DFT-HSE06 run on tetragonal KLaHf₂O₆ (space group #123) finished: calculated lowest direct bandgap = 5.229 eV
DFT-r2SCAN run on tetragonal CaPb₂SnTe₄ (space group #123), -1.2% biaxial strain in the (001) plane finished: calculated lowest direct bandgap = 0.946 eV